alpha-tungsten silicide, (0 0 1) surface, film thickness 3.9 Å; LDA; vacuum work function 4.6 eV; vs observed: WSi2 (I4/mmm): work function = 4.7 eV (300 K)
VNb [Cmmm, no. 65], (1 0 0) surface, film thickness 9.6 Å; GGA-PBE; vacuum work function 3.6 eV
MnCrAs2, film, in (010) orientation,, ≈12-Å-thick layer with the outermost Cr substituted by Fe, indices in the ordered crystal's lattice basis; revPBE; vacuum work function 3.4 eV
PtNiAl2 [Pmn21], (100) surface, 4.1 Å film; GGA-PBEsol; vacuum work function 4.8 eV
Cu2AgCo [P-6m2, no. 187], (11-20) surface, film thickness 7.8 Å; r²SCAN; vacuum work function 4.3 eV
Sn3Au [P4/mmm, no. 123], (1 1 0) surface, film thickness 8.4 Å; LDA; vacuum work function 4.6 eV
MoTaS4 [C2/m, no. 12], freestanding sheet, N = 2 layers; PBE+D3(BJ); vacuum work function 6.0 eV
CuAuSb [Pmm2, no. 25], (0 1 0) surface, film thickness 6.3 Å; LDA; vacuum work function 4.7 eV
InAu3, film, in (100) orientation,, roughly 7 angstroms thick; r²SCAN; vacuum work function 4.8 eV
Nb2TaN3 [Amm2, no. 38], (0 1 0) surface, film thickness 5.9 Å; r²SCAN; vacuum work function 4.2 eV
t-tellurium, (0001) surface, film thickness 7.9 Å; r²SCAN; vacuum work function 4.7 eV; vs observed: Te (P3121): work function = 4.7 eV (contact potential)
MnFe2 [P-3m1], (0001) surface, 9.5 Å film; GGA-PBE (remark: doubtful); vacuum work function 3.7 eV
GaTi2SeS2 [C2, no. 5], (1 0 0) surface, film thickness 3.5 Å; GGA-PBEsol; vacuum work function 4.1 eV
Pt2SeTe3 [Cm, no. 8], (0 1 0) surface, film thickness 6.0 Å; GGA-PBEsol; vacuum work function 5.0 eV
vanadium(IV) carbide [P-6m2, no. 187], (11-20) surface, film thickness 9.8 Å; GGA-PBEsol; vacuum work function 3.8 eV; vs observed: VC (Fm-3m): work function = 3.85 eV (298 K)
Pt2Se3Te, neutral tellurium vacancy defect (Vac_Te) in a sheet, periodic cell with 24 atoms; GGA-PBE (remark: doubtful); vacuum work function 4.8 eV
NbSSe, sheet; HSEsol (remark: doubtful: this k-mesh is coarse for a metal); vacuum work function 6.0 eV
VTiO4 [Cmmm, no. 65], (0 1 0) surface, film thickness 9.9 Å; vdW-DF2; vacuum work function 5.8 eV
orthorhombic InS [Pnnm], (010) surface, 16.0 Å film; r²SCAN; vacuum work function 4.5 eV
HfSeTe [P3m1, no. 156], freestanding sheet, N = 5 layers; LDA; vacuum work function 5.1 eV
theta-CuAl2, (1 0 0) surface, film thickness 6.1 Å; GGA-PBEsol; vacuum work function 4.6 eV
SnCuAg, film, in (001) orientation,, ca. 13 Å thick, outermost tin exchanged for antimony; GGA-PBEsol (remark: doubtful); vacuum work function 4.4 eV
CoMoTa2 [Fm-3m, no. 225], (1 1 0) surface, film thickness 4.4 Å; GGA-PBEsol; vacuum work function 4.5 eV
tungsten mononitride [P6_3mc, no. 186], (10-10) surface, film thickness 10.1 Å; GGA-PBE; vacuum work function 4.8 eV; vs observed: WN (phase not stated): work function = 5 eV